Task: estimate the r²SCAN+rVV10 result for a H_{i} center in tetragonal ZnAl2SnAs4 in I-4, no. 82 (remark: may include the filling of a band).
Answer: H binding energy (one added atom) -1.63 eV